Simulation summary

BaBi2S4 [Cc]; r²SCAN+rVV10; nearest neighbours (Bi–S) 2.60 Å; nearest neighbours (Ba–S) 3.09 Å
MnPdTe$_{3}$ [Pm]; r²SCAN+rVV10; mean Bader charge (Mn) 0.86 e; mean Bader charge (Pd) -0.22 e; mean Bader charge (Te) -0.21 e
NiSc2TiO6 [R3]; DFT-HSE06; calculated least direct gap 4.66 eV
CaTaGe$_{3}$ [P6$_{3}$/mmc]; DFT-r2SCAN; interband ε2 (3 eV) 17; interband ε2 (5 eV) 7.6
CsK3Zn2H8 [P-3m1]; DFT-r2SCAN; mean Bader charge (Cs) 0.81 e; mean Bader charge (K) 0.83 e; mean Bader charge (Zn) 0.57 e; mean Bader charge (H) -0.55 e
ScHf$_{3}$Pt$_{4}$ [Pm]; DFT-r2SCAN; electrons per atom (filled shells, Sc 3d) 1.8; band centre from the Fermi level (filled shells, Sc 3d) -2.59 eV; electrons per atom (filled shells, Hf 5d) 2.9; band centre from the Fermi level (filled shells, Hf 5d) -2.99 eV; electrons per atom (filled shells, Pt 5d) 8.9; band centre from the Fermi level (filled shells, Pt 5d) -4.09 eV
Ba$_{2}$Pt$_{4}$Zn$_{3}$Ge [P-4m2]; DFT-r2SCAN; states at the Fermi level per eV per atom of its element (Ba 5d) 0.59; states at the Fermi level per eV per atom of its element (Pt 5d) 0.39; states at the Fermi level per eV per atom of its element (Zn 3d) 0.008; states at the Fermi level per eV per atom of its element (Ge 4s) 0.032; states at the Fermi level per eV per atom of its element (Ge 4p) 0.92
LaRhBi$_{2}$ [P4/nmm]; r²SCAN+rVV10; states at the Fermi level per eV per atom of its element (La 5d) 0.54; states at the Fermi level per eV per atom of its element (La 4f) 0.091; states at the Fermi level per eV per atom of its element (Rh 4d) 0.77; states at the Fermi level per eV per atom of its element (Bi 6s) 0.023; states at the Fermi level per eV per atom of its element (Bi 6p) 0.37
Ni$_{2}$Pt [C2/m]; DFT-r2SCAN; magnetisation 0.65 T; spin polarisation at Fermi level -75 %
La$_{3}$Au$_{4}$In$_{2}$ [C2/m]; DFT-r2SCAN; volume 25.2 Å³/atom
YbCu$_{3}$Fe$_{4}$O$_{12}$ [Im-3]; r²SCAN+U; formation energy -1.54 eV/atom
YSc$_{2}$RhAl$_{3}$Si$_{2}$ [Amm2]; DFT-r2SCAN; states at the Fermi level per eV per atom of its element (Y 4d) 0.42; states at the Fermi level per eV per atom of its element (Sc 3d) 0.54; states at the Fermi level per eV per atom of its element (Rh 4d) 0.28; states at the Fermi level per eV per atom of its element (Al 3p) 0.16; states at the Fermi level per eV per atom of its element (Si 3p) 0.076
La$_{2}$ScIn [I4/mmm]; DFT-r2SCAN; resistivity times mean free path along worst axis 19.0 ×10⁻¹⁶ Ω m²
K$_{2}$LiInP$_{2}$ [Cmce]; DFT-r2SCAN; energy above hull 0.0 meV/atom; cohesive energy 2.74 eV/atom; density 2.91 g/cm³
K$_{2}$PtTe$_{3}$O$_{12}$ [R-3m]; DFT-r2SCAN; formation energy -1.22 eV/atom
LaRh2SbP [P4/nmm]; DFT-r2SCAN; calculated band gap 0.00 eV
Ni$_{3}$PtSe$_{8}$ [R-3m]; r²SCAN+rVV10; states at the Fermi level per eV per atom of its element (Ni 3d) 0.35; states at the Fermi level per eV per atom of its element (Pt 5d) 0.062; states at the Fermi level per eV per atom of its element (Se 4p) 0.28
Cs$_{2}$RbCr$_{2}$Cl$_{7}$ [I4/mmm]; r²SCAN+U+rVV10; states at the Fermi level per eV per atom of its element (Cr 3d) 0.91; states at the Fermi level per eV per atom of its element (Cl 3p) 0.070
BaTi$_{2}$F$_{11}$ [Ima2]; DFT-r2SCAN; electron density of states mass 21 m_e; effective density of conduction states at 300 K 2.4e+21 per cm³; distance to the next conduction band of its spin 0.00 eV; distance to the conduction bottom of the other spin 3.40 eV; hole mass 10 m_e; hole density of states mass 8.9 m_e
CsAg$_{2}$AlF$_{6}$ [R-3]; DFT-r2SCAN; electrons per atom (filled shells, Cs 5p) 5.9; band centre from the valence band top (filled shells, Cs 5p) -6.35 eV; electrons per atom (filled shells, Ag 4d) 10; band centre from the valence band top (filled shells, Ag 4d) -0.57 eV; electrons per atom (filled shells, Al 3p) 0.5; band centre from the valence band top (filled shells, Al 3p) -4.61 eV
Rb$_{2}$NaEuCl$_{6}$ [Fm-3m]; r²SCAN+rVV10 shifted to the HSE06 gap; direct absorption at 589 nm 0.00 per μm; efficiency of an ideal solar cell 0.5 μm thick by direct absorption 8.8 %
VOI [Pmmn]; r²SCAN+U+rVV10; sizes of spin moments (with spin-orbit coupling, V) 1.54 μB
Zr$_{6}$GaP$_{2}$ [P-62m]; DFT-r2SCAN; interband ε2 (3 eV) 13; interband ε2 (5 eV) 10
Ba$_{2}$AlGe [Amm2]; DFT-r2SCAN; quadrupole coupling size (Ge) 14.7 MHz; highest NQR line (Ge) 2.36 MHz